Computed values

| compound | space group | functional | remark | result |
|---|---|---|---|---|
| copper zinc germanide Cu5Zn2Ge | I4/mmm | r2SCAN | - | modulus of rigidity (G) 37.6 GPa; Young's modulus (Y) 103 GPa; Poisson's ratio (μ) 0.38; density 8.72 g/cm3; hydrostatic bulk modulus 138 GPa; universal anisotropy index A^U 9.7 |
| calcium neptunium hafnium nitride Ca2NpHfN4 | P2/m | r2SCAN | - | density of states at the Fermi energy including spin-orbit interaction 0.10 per eV per atom |
| vanadium oxide VO2 | P2_1/c | r²SCAN+U | - | depth of the other spin channel's band edge below the valence band maximum 1.95 eV; conduction band edge splitting ΔE_c between spin channels 1.05 eV |
| LaCm4N5 | I4 | HSE06 | - | calculated bandgap energy 0.00 eV |
| BaPF | Cmcm | r2SCAN | - | real part of the dielectric constant at a wavelength of 633 nm 0.94; ε″(633 nm) 0.38 |
| hafnium silicide Hf5Si3 | P6_3/mcm | r2SCAN | - | cell volume per atom 18.3 Å³/atom |
| La10Si8O3 | P6/mmm | r2SCAN | - | density of states at the Fermi level 0.50 per eV per atom |
| Cs2PdBr3F | Amm2 | r²SCAN+rVV10 | - | m_e* along b 0.55 m₀; effective electron mass in the c direction 1.0 m₀; m_e*[100] 19 m₀ |
| cesium thallium cerium chloride CsTl2CeCl6 | P2_1/c | r²SCAN+U | - | main component V_zz of the EFG tensor at Cs -7.36 ×10²¹ V/m²; η_Q(Cs) 0.41; Cs quadrupolar coupling constant C_Q (absolute value) 0.611 MHz; max. NQR freq. (Cs) 0.129 MHz; main component V_zz of the EFG tensor at Tl 3.10 ×10²¹ V/m²; η_Q(Tl) 0.10 |
| SrAgAs | P63/mmc | r2SCAN | - | shortest Ag–As distance 2.62 angstrom; shortest Sr–Ag distance 3.35 angstrom |
| uranium ruthenium boride URu4B4 | I4_1/acd | r2SCAN | - | imaginary dielectric function ε_2 (interband only) at 0.5 eV 54; imaginary dielectric function ε_2 (interband only) at 0.75 eV 32; imaginary dielectric function ε_2 (interband only) at 1 eV 38; imaginary dielectric function ε_2 (interband only) at 1.25 eV 42; imaginary dielectric function ε_2 (interband only) at 1.5 eV 38; imaginary dielectric function ε_2 (interband only) at 2 eV 31 |
| Zr4FeGa | P4/mcc | r2SCAN | - | mean Zr Bader volume 19.1 Å³; mean Fe Bader volume 20.2 Å³; mean Ga Bader volume 22.1 Å³ |
| calcium copper silicide CaCuSi | P6_3/mmc | r2SCAN | - | plasma frequency 5.14 eV; square root of the mean-square Fermi velocity 5.76 ×10⁵ m/s; ρλ 13.2 ×10⁻¹⁶ Ω m²; lowest plasma frequency ω_p 2.03 eV; Drude plasma energy (maximum over directions) 6.13 eV; ρλ product along the best axis 9.98 ×10⁻¹⁶ Ω m² |
| Mn2(PO4)(P2O7) | P-1 | r²SCAN+U | - | stiffness coefficient c11 147 GPa; stiffness coefficient c12 65.9 GPa; stiffness coefficient c13 60.6 GPa; stiffness coefficient c22 134 GPa; stiffness coefficient c23 51.8 GPa; stiffness coefficient c33 149 GPa |
| intermetallic Y5InAl2 | I4/mcm | r2SCAN | metallic, and in good metals electrons carry most of the heat | Pugh's ductility index (B/G) 1.56; longitudinal wave velocity 4.79 km/s; transverse speed of sound 2.82 km/s; mean acoustic wave velocity 3.12 km/s; Debye temperature θ_D 306 K; minimum lattice thermal conductivity 0.63 W/m·K |
| scandium nickel iridium boride Sc2NiIr5B2 | P4/mbm | r2SCAN | - | B 2p PDOS per atom integrated over occupied states 2.6; boron 2p band centre (filled states only, Fermi level at zero) -5.39 eV |